DFT results

## a-SiO2 functionalized with OH at 4.1 groups/nm², O atom (in C7H9O2Si; bonded to H and Si; accepting an H bond from O) of the adsorbed product of the step O-SiPh(OMe)2* + H2O → O-SiPh(OH)(OMe)* + MeOH (earlier: SiPh(OMe)3 binds at O-H and loses OMe as MeOH), surface concentration Γ = 0.69 nm⁻²
r2SCAN ΔSCF on r2SCAN+rVV10 geometries results
remark: its lab check passed, but had no case like this; one small patch, and a learned potential made the glass; the surface is metastable, as it has a lower form; the product may have lower forms
core-level O 1s binding energy (from the vacuum level of the adsorbate-free surface, calibrated to one measured line): 539.10 eV
core-level O 1s binding-energy shift (relative to the substrate's own line): 0.89 eV
initial-state part of the O 1s shift (relative to the substrate's own line): 0.35 eV
final-state (screening) part of the O 1s shift (relative to the substrate's own line): 0.54 eV

## KTaO3 with the perovskite structure, biaxially strained (001) film, ε = -3%, space group P4mm, pseudo-cubic frame with a ≤ b
PBEsol on r2SCAN+rVV10 geometries results
remark: not checked against measurements; functionals give different space groups
mean Born effective charge of K along a: 1.16 e
mean Born effective charge of K along b: 1.16 e
mean Born effective charge of K along c: 1.18 e
mean Born effective charge of Ta along a: 8.37 e
mean Born effective charge of Ta along b: 8.37 e
mean Born effective charge of Ta along c: 6.51 e

## Σ79 (11 1 6)[11-2] symmetric tilt grain boundary in bcc Ta
PBEsol + Landauer transport results
remark: the same calculation in r2SCAN missed its lab check
specific resistance: 0.767 fΩ m²
mean electron reflection probability: 57.8 %
Landauer conductance per area: 0.7533 ×10¹⁵ S/m²

## IrH(PF3)3 on CO/Ir(111) at a precoverage of 5.6 CO/nm², lateral cell area: 1.61 nm²
rev-vdW-DF2 results
net Bader charge on the adsorbate: 0.04 e
work function change on adsorption: -0.07 eV
highest harmonic wavenumber of the adsorbate: 1425 cm-1

## amorphous InGaZnO_x (In/Ga/Zn molar ratio 1/2/1), O atom (bonded to 2 In and 1 Ga; 3.99 Å from the defect) at an O vacancy (charge +2; the missing O was bonded to 1 In and 2 Ga; nearest metals Ga at 2.0 Å, In at 2.4 Å, Ga at 2.6 Å, Zn at 2.6 Å and In at 3.2 Å)
r²SCAN results
remark: such values missed their lab check; a learned potential made the glass; includes a lasting rearrangement of the glass
quadrupole coupling C_Q of ¹⁷O: 5.66 MHz
field-gradient asymmetry η: 0.88

## amorphous Ga-Zn oxide (Ga:Zn = 1:2), Zn atom (bonded to 4 O and 1 H; to 4 O without the defect; 2.23 Å from the defect) at interstitial H (charge -1; as H on metal; nearest metals Ga at 1.5 Å, Zn at 2.2 Å, Zn at 2.3 Å, Zn at 2.9 Å and Zn at 3.4 Å)
r²SCAN results
remark: such values missed their lab check; a learned potential made the glass; usually not the lowest form at this charge
quadrupole coupling C_Q of ⁶⁷Zn: -27.1 MHz
field-gradient asymmetry η: 0.56

## adsorbed C atoms on the Si-terminated IrSi(011) facet (b < a < c setting), lateral cell area: 1.57 nm²
r2SCAN+rVV10//rev-vdW-DF2 results
remark: not checked against measurements; the surface itself rearranges; lies above a mixture of thinner and denser layers in rev-vdW-DF2
mean formation energy per adsorbate (7.6 per nm², against CH4(g) and H2(g)): 3.12 eV

## Si-N cleavage reaction in the SiN_x wet etch by aqueous HF (model cluster Si(NHSiH3)2F-NHSiH3), 3 additional explicit water molecules, 1 M etchant, associative mechanism
ωB97M-V/SMD//B3LYP-D4 results
remark: this method missed its lab check; the change with temperature is unreliable; ωB97M-V's Si-N barriers are far below those from measured etch rates
Gibbs energy barrier at 80 °C (largest rise from the reactants or any minimum reached first): 58.4 kJ/mol
log10 of the Eyring rate per bond in s⁻¹ (80 °C, 1 mol/L of etchant): 4.2